Computed values

| formula | space group | system | functional | remark | frequency of resonant phonon scattering [THz] |
|---|---|---|---|---|---|
| 4H-carborundum | - | Co-on-Si substitution, 4H polytype, hexagonal (h) Si site, charge +1 | PBEsol (partly with r2SCAN force constants) + T-matrix | not checked against measurements; the defect's scattering is probably a little low; a weak resonance can come from the cell's size; from a small supercell, whose images affect the defect strongly | 6.2 |
| zinc-blende indium monoarsenide | F-43m | Fe-on-In substitution, neutral, 5 unpaired electrons | PBEsol (partly with r2SCAN force constants) + T-matrix | not checked against measurements; leaves out scattering by the defect's spin or reorientation; the host's gap nearly or wholly closes in this functional | 2.2 |
| diamond (carbon) | - | substitutional Er atom, charge -1 | r2SCAN + T-matrix | not checked against measurements | 3.0 |
| zinc-blende gallium monoarsenide | F-43m | Na-on-Ga substitution, charge -2 | r2SCAN + T-matrix | not checked against measurements; the defect's scattering is probably a little low; a weak resonance can come from the cell's size | 1.5 |
| hexagonal gallium mononitride | - | P-on-N substitution, neutral | HSE06 (partly with r2SCAN force constants) + T-matrix | not checked against measurements | 4.0 |
| MgO | Fm-3m | Pb on Mg's site, neutral | PBEsol (partly with r2SCAN force constants) + T-matrix | not checked against measurements | 2.8 |
| beta-Ga2O3 | C2/m | W on Ga's site, octahedral Ga site, charge +3 | PBEsol (partly with r2SCAN force constants) + T-matrix | not checked against measurements; the defect's scattering is probably a little low; a weak resonance can come from the cell's size; the change in the bonds probably reaches beyond the atoms calculated | 1.6 |
| zinc-blende GaP | F-43m | interstitial Cu, charge +1 | PBEsol (partly with r2SCAN force constants) + T-matrix | not checked against measurements; the defect's scattering is probably a little low; a weak resonance can come from the cell's size | 1.8 |
| zinc-blende boron nitride | - | Cu-on-B substitution, charge -2 | r2SCAN + T-matrix | not checked against measurements; the defect's scattering is probably a little low; a weak resonance can come from the cell's size | 6.4 |
| alpha-aluminum(III) oxide | - | Au-on-Al substitution, charge +2 | PBEsol (partly with r2SCAN force constants) + T-matrix | not checked against measurements; the defect's scattering is probably a little low; a weak resonance can come from the cell's size | 4.0 |
| cubic aluminium arsenide | - | O-on-As substitution, charge +1, O relaxed off the site | PBEsol (partly with r2SCAN force constants) + T-matrix | not checked against measurements; the defect's scattering is probably a little low; a weak resonance can come from the cell's size | 4.1 |
| ZnTe | F-43m | Cd on Zn's site, neutral | r2SCAN + T-matrix | not checked against measurements; a lower structure may have been missed; this charge state may not be the stable one | 1.3 |
| wurtzite AlN | P63mc | Ni on Al's site, neutral, 3 unpaired electrons | HSE06 (partly with r2SCAN force constants) + T-matrix | not checked against measurements; leaves out scattering by the defect's spin or reorientation | 5.6 |
| zinc-blende Ge0.5Si0.5 | - | Hf-on-Si substitution, ordered model, neutral | r2SCAN + T-matrix | not checked against measurements; the real, disordered material conducts heat much less well | 1.7 |
| diamond-cubic germanium | - | Fe interstitial defect, charge +1, 3 unpaired electrons | HSE06 (partly with r2SCAN force constants) + T-matrix | not checked against measurements; leaves out scattering by the defect's spin or reorientation; rough, as its electronic state depends on the k-points; rough, as an atom is too loosely held to be harmonic | 1.3 |
| c-elemental silicon | - | Mg interstitial defect, charge +2 | HSE06 (partly with r2SCAN force constants) + T-matrix | not checked against measurements | 7.5 |